clean TiN(100) slab, N atom (bonded to 2 C and Si) of intact adsorbed SiH(NMe2)3, at a coverage of 0.86/nm² by RPBE ΔSCF on r²SCAN+rVV10 geometries (remark: not checked against measurements; the hole is probably overscreened in this small cell) -> core-level N 1s binding-energy shift (relative to N bonded to 2 C and Si in gaseous SiH(NMe2)3, after adding the adsorbate-free surface's work function) -1.67 eV
AlN, boron interstitial defect by hybrid DFT (HSE06) (remark: a lower state may be missing; the host's gap may be too narrow; this method missed its lab check) -> transition level above valence band (+3/+2) 2.30 eV, transition level below conduction band (+3/+2) 3.29 eV, transition level above valence band (+2/+1) 2.63 eV, transition level below conduction band (+2/+1) 2.96 eV, transition level above valence band (+1/0) 3.98 eV, transition level below conduction band (+1/0) 1.62 eV
a-InZnO (In:Zn = 1:1), O atom (bonded to 1 In and 3 Zn; 3.58 Å from the defect) at an O vacancy (charge +2; the missing O was bonded to 2 In and 2 Zn; nearest metals Zn at 2.3 Å, In at 2.5 Å, In at 2.7 Å, Zn at 3.1 Å and Zn at 3.2 Å) by DFT (r2SCAN) (remark: not checked against measurements; a learned potential made the glass; without the cell's charged background, about 0.2 eV higher per unit of positive charge; with the core hole its sign may differ) -> initial-state O 1s binding-energy shift (relative to its element's mean in the defect-free film) 0.11 eV, initial-state O 1s binding-energy shift (relative to the same atom without the defect) 0.06 eV
InGaZnO4 (P2/m, no. 10), vacancy–lithium defect pair (V_In–Li_Zn), cation-ordered model, 6-fold O-coordinated In site, mean neighbour distance 2.19 Å, spin moment 2 μB at charge 0 and 1 μB at charge -1 by hybrid DFT (HSE06) (remark: the same atoms are lower as another defect) -> transition level above valence band (0/-1) 1.03 eV, transition level below conduction band (0/-1) 1.99 eV
4H-SiC, hydrogen–chlorine defect pair (H_i–Cl_C), 4H polytype, charge 0, on the C site with 4 Si at 1.88 to 1.90 Å, atom: C with 4 Si at 1.83 to 1.91 Å, 3.1 Å from the defect by PBEsol ΔSCF on r²SCAN geometries (remark: such values missed their lab check) -> core-level C 1s binding-energy shift (relative to the same site in the perfect crystal) 0.35 eV, core-level C 1s binding-energy shift (relative to the mean over C's sites in the perfect crystal) 0.32 eV
clean Cu(111), reaction [C6H13S]* + HfCl4 → Cl* + [C6H13S]HfCl3 at a full inhibitor layer of hexanethiol (bound by HexSH → C6H13S* + ½ H2; 6.1 per nm²), less one molecule per cell,, 1.48 nm² supercell by r²SCAN+rVV10 (remark: not checked against measurements; from a constrained structure, not a true saddle; the products lie above the transition state; the top may be a constrained point on the way into the layer) -> transition-state energy (relative to the separated reactants) 0.50 eV
single Ca adatom on the Al-terminated I4/mmm Al4Ca(112) surface, lowest-energy termination, no surface reconstruction by PBEsol + transition-state theory with r²SCAN vibrations (remark: the same calculation in r2SCAN missed its lab check on pure metals' adatoms) -> log10 of the defect's own diffusion coefficient in cm²/s at 300 °C (along [-110]) -7.9, log10 of the surface mass-transport diffusivity δD in cm³/s at 100 °C (along [-110], stoichiometric crystal) -32.2, log10 of the surface mass-transport diffusivity δD in cm³/s at 300 °C (along [-110], stoichiometric crystal) -23.7, log10 of the surface mass-transport diffusivity δD in cm³/s at 400 °C (along [-110], stoichiometric crystal) -21.3
Ta (Im-3m, no. 229), compressed along the [100] axis, cell otherwise free to relax by DFT (r2SCAN) -> volume change (at 6.2% compressive strain) -0.8 %, volume change (at 6.5% compressive strain) -0.7 %, volume change (at 7% compressive strain) -0.6 %, volume change (at 8% compressive strain) -0.6 %, volume change (at 10% compressive strain) -0.6 %